{"formula": "hexafluorobutadiene adsorbed on bare amorphous InGaZnO4", "case": "0.86 intact molecules per nm²", "xc": "RPBE-D3//r2SCAN+rVV10", "remark": "not checked against measurements; one small patch, and a learned potential made the glass; a bond of the surface opens", "E_ads (negative for stable adsorption) [eV]": -2.12}